First-principles data

compound; space group; case; theory; remark; energy of formation [eV per atom]; measured
orthorhombic MoNbTaZrS8; Pmm2, orthorhombic; -; r2SCAN+rVV10; -; -1.28; -
Zr6RuPt2Si6; Immm; -; PET-OMAD-S (machine-learned potential); -; -1.07; -
monoclinic NaAsS2; C2/c, monoclinic; -; PET-OMat-S (machine-learned potential); -; -0.60; -
keatite (silicon dioxide); P43212, tetragonal; -; LDA; doubtful: it includes the strain energy of another functional's geometry; -3.13; SiO2 (phase not stated): formation enthalpy -911 kJ/mol (298 K, crystalline)
tetragonal hafnium zirconium niobium nitride (HfZr2NbN4); P4/mmm, tetragonal; -; r²SCAN; -; -1.72; -
monoclinic Li2H6S3O; Cm, monoclinic; -; r2SCAN+D3(BJ); -; -0.70; -
rhombohedral Ca4Zn2Al intermetallic; R-3m, rhombohedral; -; r²SCAN; -; -0.16; -
orthorhombic titanium niobium vanadium oxide (Ti2NbVO8); Imm2, orthorhombic; -; LDA; doubtful: it includes the strain energy of another functional's geometry; -3.21; -
LaCoC2; Cc; -; AM05; doubtful: it includes the strain energy of another functional's geometry; -0.28; -
monoclinic Pd3NiZrHf2As4; Cm, monoclinic; -; optB88-vdW; doubtful: it includes the strain energy of another functional's geometry; -0.63; -
LaY2In3; P4/mmm; -; r²SCAN; -; -0.64; -
tetragonal Nb2CoIr5 intermetallic; I4/mmm, tetragonal; -; LDA; doubtful: it includes the strain energy of another functional's geometry; -0.55; -
rhombohedral Ca2SCl2; R-3m, rhombohedral; 2D sheet, 1 layer; r2SCAN+D4; doubtful: it includes the strain energy of another functional's geometry; -2.62; -
tetragonal MgAuZn2 intermetallic; I4/mmm, tetragonal; -; PBEsol; -; -0.26; -
tetragonal tantalum molybdenum carbide (Ta4MoC4); I4/m, tetragonal; -; PBEsol; -; -0.63; -
trigonal MgAu2ZnAl intermetallic; P3m1, trigonal; -; HSE06; doubtful: it includes the strain energy of another functional's geometry; -0.42; -